According to HSE06, Sr2La4Al3Ti2WO18 (space group #2) has a theoretical least direct gap of 1.28 eV, a density of 6.61 g/cm³ and an energy above competing phases of 64 meV/atom. According to r²SCAN+rVV10, RuSiO6 (space group #5) has a net magnetic moment of 0.0 μB per atom. According to r²SCAN, BaYO(BO3) (space group P-6) has a volume of 14 Å³ per atom. According to r²SCAN, Li4CaF6 (space group #123) has a density of 2.82 g/cm³, an energy above competing phases of 76 meV/atom and a cohesive energy of 4.63 eV/atom. At the r²SCAN level, Co2IrSb (space group I-4m2) shows a magnetisation μ0M in r2SCAN of 0.52 T, a self-consistent anisotropy field in r2SCAN of -13.4 T, a self-consistent bound on the energy product in r2SCAN of 0 kJ/m³ and a self-consistent magnetic hardness κ in r2SCAN of 0.00. At the r²SCAN+rVV10 level, PtCu2Al2 (space group #122) shows a density of 7.53 g/cm³, an energy above competing phases of 539 meV/atom, a cohesive energy of 4.44 eV/atom and a states at Fermi level of 0.41 per eV per atom. At the r²SCAN level, ZrFeRu2B4 (space group #187) shows a density of 7.57 g/cm³, an energy above competing phases of 272 meV/atom, a cohesive energy of 6.28 eV/atom and a states at Fermi level of 0.51 per eV per atom. According to r²SCAN, Cu2Zn2O3 (space group #5) has a density of 6.05 g/cm³, an energy above competing phases of 131 meV/atom and a cohesive energy of 3.78 eV/atom. According to r²SCAN+U, TiWF6 (space group #2) has a theoretical least direct gap of 1.99 eV. According to r²SCAN, NbCrGe (space group #129) has a largest atomic moment of 2.81 μB, a magnetisation of 0.00 T, a size of the spin polarisation at Fermi level of 0.00 % and a lead of parallel spins over the best other order of -402 meV per magnetic atom. According to r²SCAN+U, AgCo2O4 (space group C2/m) has a volume of 10 Å³ per atom. At the r²SCAN level, VCrCo2Si2(10-12) surface (space group #189) shows a work function of 4.1 eV.